{"formula": "amorphous InGaZnO4", "case": "O atom (bonded to 3 In and 1 Ga; 3.34 Å from the defect) at an O vacancy holding two H (charge 0; as one H on metal and a hydroxyl; the missing O was bonded to 3 In; nearest metals In at 2.0 Å, In at 2.1 Å, In at 2.3 Å, Zn at 3.0 Å and Zn at 3.2 Å)", "xc": "r2SCAN", "remark": "not checked against measurements; a learned potential made the glass; it may ionize in a larger cell; includes a lasting rearrangement of the glass; with the core hole its sign may differ", "initial-state ΔBE(O 1s) vs. the O mean in the defect-free film [eV]": 0.79, "initial-state chemical shift of the O 1s XPS binding energy from the same atom's defect-free value [eV]": 0.11}